Calculated properties

When Cs3Zr2Cl9 (P6_3/mmc) (species: Cl2) is calculated with r2SCAN+rVV10, the energy to give off Cl2 is 6.05 eV per molecule and the mass that the first step gives off as Cl2 is 15.8 %.
We ran r2SCAN+rVV10 on CuAl2Cl8 (P21/c) and found that its energy to give off Cl2 is 2.14 eV per molecule and its mass that the first step gives off as Cl2 is 5.9 %.
We ran r2SCAN+rVV10 on TiCCl4F4 (P-1) (species: Cl2) and found that its energy to give off Cl2 is 0.72 eV per molecule and its mass that the first step gives off as Cl2 is 12.8 %.
When CdPdCl6 (C2) is calculated with r2SCAN+rVV10, the energy to give off Cl2 is 0.85 eV per molecule and the mass that the first step gives off as Cl2 is 8.2 %.
When KLiPbCl6 (R3) is calculated with r2SCAN+rVV10 (remark: the crystal is unstable), the energy to give off Cl2 is -1.12 eV per molecule.